Calculations on a free-standing (001) film of 6 cation layers cut from polar orthorhombic (Pca21) HfO2 (polar axis c, at +3% biaxial strain, with 1 × (OH⁻ added on the positive face and H⁺ added on the negative face) per 28 Å² cell) with r2SCAN on r2SCAN+rVV10 geometries (remark: not checked against measurements) yield a surface formation energy (mean of both faces, relative to the equally strained crystal and free H2O at 0 K) of 1.32 J/m^2, an energy relative to the bulk monoclinic (P21/c) phase without strain and free H2O at 0 K of 513.6 meV per cation and a bulk energy change from the unstrained monoclinic (P21/c) phase to the parent crystal at the slab's strain of 132.0 meV per cation.
Calculations on an unsupported (101) nanosheet comprising 3 cationic layers of t-Hf0.5Zr0.5O2 (P42/nmc) (Miller indices referred to a 3.6 × 3.6 × 5.2 Å cell, alternating Hf and Zr planes, 4 H2O adsorbed per 45 Å² cell on each surface) with r2SCAN on r2SCAN+rVV10 geometries (remark: the same calculation in r2SCAN+rVV10 missed its lab check; it may have no barrier to the lower form; only metastable) yield a surface formation energy (mean of both faces, relative to the crystal and free H2O at 0 K) of -0.33 J/m^2 and an energy of adsorption on the initially bare film, per H2O (negative when energetically favoured) of -1.124 eV.
With r2SCAN+rVV10, we obtain for a free-standing (110) slab of polar orthorhombic (Pca21) ZrO2 with 8 cation layers (pristine surfaces, 2×1 in-plane supercell, bulk polarization along c) (remark: not checked against measurements) a surface formation energy (mean of both faces) of 1.89 J/m^2, a relative energy ΔE referenced to monoclinic P21/c bulk of 581.3 meV per cation, a ΔE_bulk of the parent phase relative to the m-phase (P21/c) of 34.8 meV per cation and a magnitude of the vacuum-level step across the film of 0.00 eV.